DFT results

At the PBEsol level, a substitutional silver impurity at the nickel site in Ni$_2$BaGe (R$\bar{3}$m) (1 in every 16 substituted) shows a N(E) within ~0.4 eV of E$_F$ of 0.685 states/eV per atom.